DFT results

CrCdO6I in P312 by HSE06 → largest spin moment on one atom 2.839 μB